First-principles data

| compound | system | functional | remark | result |
|---|---|---|---|---|
| β-Si3N4 | B–Al defect pair (BSi–AlSi), most stable configuration of each charge state | r2SCAN | the supercell may bias an open shell's anisotropy; not checked against measurements | lowest eigenvalue of the elastic dipole tensor in charge state -1, with the Fermi level at the VBM (positive for lattice expansion) -5.9 eV; intermediate principal double-force moment of the defect (elastic dipole, positive = expansive), charge -1, Fermi level at the top of the valence band -3.9 eV; largest elastic dipole eigenvalue at charge -1, Fermi energy at the valence-band maximum (positive if the lattice expands) -0.5 eV |
| amorphous InGaZnO_x (In/Ga/Zn molar ratio 5/1/6) | O atom (neighbours Zn at 1.82 Å (which has 3 O), In at 2.09 Å (5 O), In at 2.10 Å (5 O)), no defects, quench #5, broadening = 1 eV, energy calibrated to expt. ZnO peak | r2SCAN with a full core hole | such values missed their lab check; a learned potential made the glass | oxygen K-edge XAS onset (0.25 Mb cross-section threshold) 531.50 eV; E_centroid (O K-edge XAS, 528–548 eV) 538.70 eV; E_peak (O K-edge XAS, peak 1 of 3) 533.5 eV; absorption peak position E_peak at the O K edge (peak 2 of 3) 537.7 eV; O K-edge absorption peak energy (3rd of 3 peaks) 544.4 eV |
| the reaction cyclo[CH(SiCl2)CHCHCHCH]* → (Cp)* + SiCl2* on Si/Ti-terminated Ti5Si3(0001) | - | RPBE//rev-vdW-DF2 | the program warned about an electronic state; the saddle has no imaginary mode on a rigid slab; the barrier may be too low, as DFT didn't follow the whole path | activation energy from the adsorbed reactant 0.05 eV |
| aqueous-phase scission of the Si-O linkage by H3PO4 with H3O⁺ in the Si(CH3)2(OH)-OSi(OH)3 cluster representing a low-κ organosilicate dielectric | 3 additional explicit water molecules, 1 M preassociated etchant, direct pathway without an adduct, not the lowest pathway found | PBE0-D3(BJ)/SMD//B3LYP-D4 | this method missed its lab check | activation free energy at 25 °C (largest rise from the reactants or any earlier minimum) 99.6 kJ/mol |